DFT results

With r2SCAN molecular dynamics, we obtain for the recoil ejection of HfCl from the surface of (-111) facet of monoclinic HfO2 with an added HCl loading of 3.1 per nm² on the formerly bare surface (simulated at 0 K in a 1.31 nm² cell, one trajectory: HfCl (5 Hf-O bonds to the surface, Hf 2.47 Å below the highest atom) kicked as a whole along the outward normal with 25.35 eV, the departing fragment being the kicked atoms plus any ligands held on them, less any that have broken away) an out-of-plane kinetic energy of the departing fragment at 98.8 fs of 7.18 eV, an out-of-plane kinetic energy of the departing fragment at 119.8 fs of 5.70 eV, an out-of-plane kinetic energy of the departing fragment at 143.8 fs of 3.98 eV, an out-of-plane kinetic energy of the departing fragment at 173.8 fs of 2.64 eV, an out-of-plane kinetic energy of the departing fragment at 205.3 fs of 2.77 eV and an out-of-plane kinetic energy of the departing fragment at 238.3 fs of 2.39 eV.